First-principles data

Formula  Case  Theory  Remark  Lowest principal component of the activation elastic dipole tensor, transition state minus the orientation average of the ground state (positive if the crystal expands) [eV]  Intermediate principal value of the saddle-point elastic dipole tensor relative to the orientation-averaged ground state (positive = expansive) [eV]  Highest principal value of the activation elastic dipole tensor (saddle point minus orientation-averaged ground state, positive for expansion) [eV]
c-BAs  interstitial Sn diffusion, path: the lowest for long-range travel, charge 0  HSE06  not checked against measurements  -10.9  -5.7  -1.0
quartz-type GeO₂  interstitial Ti diffusion, path: the lowest for long-range travel along one line, charge +4  PBEsol  a rival form or path lies close; not checked against measurements  -4.7  1.4  3.6